Computed values

Calculations on intermetallic PtAu (space group No. 187) with PBEsol yield a lattice constant a of 2.783 Å, a cell parameter along the c axis of 4.770 Å, a D$_{calc}$ of 20.34 g/cm³, a ⟨d$_{NN}$⟩ of 2.783 Å and a minimum nearest-neighbour distance of 2.783 Å.